DFT results

[r²SCAN+rVV10] monoclinic HfO2(001) after amination, with bridge-bonded NH2 at 3.8 nm⁻² and bridge-bonded OH at 3.8 nm⁻², surface Hf atom (bonded to 6 O, and to O of the adsorbate; 1.6 Å below the adsorbate-free surface's top heavy atom) beside reacted W(CO)6 (turned into C6H2NO6W (with NH2 from the slab, on Hf)), coverage 0.95 × 10¹⁴ cm⁻² (remark: the surface is metastable, as it has a lower form; other products may be lower): shortest Hf-O bond distance = 2.01 Å, largest bonded Hf–O distance = 2.23 Å, distance from surface Hf to the bonded O atom of the adsorbate = 2.27 Å